Computed values

Formula & Space group & Theory & Result \\
\hline
La3Ni2In3 & C2/m & r²SCAN & optical reflectivity R at 450 nm 53 %; optical reflectivity R at 550 nm 54 %; optical reflectivity R at 633 nm 55 %; optical reflectivity R at 650 nm 56 % \\
Pd₂Ni & I4/mmm & r²SCAN & optical reflectivity R at 450 nm 62 %; optical reflectivity R at 550 nm 69 %; optical reflectivity R at 633 nm 71 %; optical reflectivity R at 650 nm 72 % \\
Ga₄AuSr₂Ge₃ & P4̄m2 & r²SCAN & σ_abs/V for a small spherical nanoparticle in water at λ = 400–700 nm 13 μm²/μm³; σ_abs/V for a small spherical nanoparticle in water at λ = 700–1350 nm 4.3 μm²/μm³ \\
NpUCe₂N₆ & P2₁/c & r²SCAN & μ_0M_s 0.24 T; spin polarization at EF 100 % \\
C₅H₄N₂O₅Pb & P2₁/c & r2SCAN+rVV10 & E_form -0.76 eV atom⁻¹ \\
Np₃AgRb₂O₁₂ & R3̄m & r²SCAN & electron effective mass m* 32.00 m0 \\
Sn₃AgPt₄La₂ & P4̄m2 & r²SCAN & E_form -0.86 eV atom⁻¹ \\
CrMnPt14 & P4/mmm & r²SCAN & calculated band gap including spin-orbit coupling 0.00 eV \\
Cs5OBrCl2 & Immm & r2SCAN+rVV10 & ⟨V_Bader⟩(Cs) 38.3 Å^3; ⟨V_Bader⟩(O) 17.8 Å^3; ⟨V_Bader⟩(Br) 50.9 Å^3; ⟨V_Bader⟩(Cl) 39.3 Å^3 \\
Co₄Na₁₀O₉ & P1̄ & r2SCAN+U & C24 -2.0 GPa; C25 -1.0 GPa; C26 0.6 GPa; C34 -1.6 GPa; C35 -6.8 GPa; C36 3.2 GPa \\
Ga₂Au₄CuY & R3̄m & r²SCAN & ⟨V_Bader⟩(Y) 15.3 Å^3; ⟨V_Bader⟩(Cu) 11.0 Å^3; ⟨V_Bader⟩(Au) 22.5 Å^3; ⟨V_Bader⟩(Ga) 14.1 Å^3 \\
Zr4Rh7Ga6 & Im-3m & r²SCAN & imaginary dielectric function ε2 (interband only) at 0.5 eV 44; imaginary dielectric function ε2 (interband only) at 0.75 eV 23; imaginary dielectric function ε2 (interband only) at 1 eV 24; imaginary dielectric function ε2 (interband only) at 1.25 eV 23; imaginary dielectric function ε2 (interband only) at 1.5 eV 29; imaginary dielectric function ε2 (interband only) at 2 eV 25 \\